compound; system; method; remark; result
diamond (C); W_{C} defect, charge -1, spin 1/2, about D2d symmetry, nucleus: C with 3 C at 1.50 Å and 1 W at 1.86 Å, 1.86 Å from the atom with the most spin, mean of 4 alike; r2SCAN on HSE06 geometries; -; net spin on the atom (in its Voronoi cell) 0.026 electrons
gaseous AlCl(PH3); name: chloro(phosphine)aluminium; binary-encounter-Bethe (BEB) theory on G0W0 levels//ωB97X-D3(BJ); not checked against measurements; "total electron-impact ionization cross section at 70 eV 12.5 Å²; total electron-impact ionization cross section at 100 eV 11.4 Å²; total electron-impact ionization cross section at 200 eV 8.33 Å²; total electron-impact ionization cross section at 500 eV 4.57 Å²; total electron-impact ionization cross section at 1000 eV 2.69 Å²"
the reaction CH3CC* → CH2CC* + H* on Al-terminated NiAl(100); -; harmonic transition-state theory on optB88-vdW//rev-vdW-DF2; the same calculation in rev-vdW-DF2 missed its lab check on barriers; "log10 of the forward rate constant in s⁻¹ (200 °C) 1.0; log10 of the forward rate constant in s⁻¹ (300 °C) 3.0; log10 of the forward rate constant in s⁻¹ (400 °C) 4.4; log10 of the backward rate constant in s⁻¹ (300 °C, per site at unit coverages) -0.4"
gaseous NbO2Cl; name: chlorodioxoniobium; G0W0@ωB97X-D3(BJ)//ωB97X-D3(BJ); not checked against measurements; "binding energy of occupied level 7 (counted from the highest, with levels of like energy grouped) 13.6 eV; binding energy of occupied level 8 (counted from the highest, with levels of like energy grouped) 13.8 eV; binding energy of occupied level 9 (counted from the highest, with levels of like energy grouped) 14.2 eV; binding energy of occupied level 10 (counted from the highest, with levels of like energy grouped) 24.6 eV; binding energy of occupied level 11 (counted from the highest, with levels of like energy grouped) 27.7 eV"